| formula | symmetry | system | functional | surface energy [J m⁻²] |
|---|---|---|---|---|
| orthorhombic Nd$_2$Ru$_5$B$_4$(130) surface | Fmmm, No. 69 | - | DFT (r2SCAN) | 2.0 |
| orthorhombic Mg$_3$(SO$_4$)$_2$(SeO$_4$) | Cmcm, No. 63 | (010)-oriented surface | DFT (r2SCAN) | 0.7 |
| tetragonal CaHfO$_3$(100) surface | P4$_2$mc, No. 105 | - | DFT (r2SCAN) | 1.3 |
| orthorhombic ZrNiSi(101) surface | Pnma, No. 62 | non-spin-polarized | DFT (r2SCAN) | 2.1 |